Within DFT-r2SCAN, Ti at the Σ11 (332)[1-10] symmetric tilt grain boundary in fcc Cu (one solute atom per 1.20 nm²) (remark: not checked against measurements) is found to have a free-surface segregation energy from a substitutional site in bulk Cu (negative if bound) (solute at its most stable site on either fracture surface) of -0.19 eV.